When a (110) slab of NaO (sodium oxide) (Cmce) (slab thickness = 6.4 Å) is calculated with HSE06, the ionisation energy is 4.1 eV.

We ran vdW-DF-cx on the (100) surface of SrAc2S2H4 (I4/mmm) (8.3 Å film) and found that its ionisation energy is 4.1 eV.